Calculated properties

With harmonic transition-state theory on RPBE//rev-vdW-DF2, we obtain for the Ir(acac)3* → Ir(CH3C(O)CC(CH3)O)(acac)2* + H* step on iridium (111) bearing 11.2 adsorbed Al atoms per nm² (1.61 nm² cell, acac: acetylacetonate) (remark: the surface itself rearranges; the layer rearranges into a higher form than its reference, and a lower one may exist; the search may have missed a lower arrangement of the layer; may be too fast, as any rise to the separated fragments isn't counted; the reactant is unbound in this method, so this means little) a decadic logarithm of the forward rate coefficient in s⁻¹ at 200 °C of -0.2, a decadic logarithm of the forward rate coefficient in s⁻¹ at 300 °C of 2.1 and a decadic logarithm of the forward rate coefficient in s⁻¹ at 400 °C of 3.8.

With harmonic transition-state theory on optB88-vdW//rev-vdW-DF2, we obtain for the reaction CH3CH(CH3)OH* → CH3C(CH3)OH* + H* on Ru(0001) precovered with 5.9 Cl per nm² (1.02 nm² cell) (remark: the same calculation in rev-vdW-DF2 missed its lab check on clean surfaces' barriers; the barrier may be too high, as the path starts above the reactants' lowest state; the barrier may be too low, as DFT didn't follow the whole path; may be too fast, as any rise to the separated fragments isn't counted) a decadic logarithm of the forward rate coefficient in s⁻¹ at 200 °C of -0.3, a decadic logarithm of the forward rate coefficient in s⁻¹ at 300 °C of 2.2, a decadic logarithm of the forward rate coefficient in s⁻¹ at 400 °C of 3.9 and a log10(reaction probability per collision from the gas) at 300 °C, site blocking by the layer ignored of -5.2.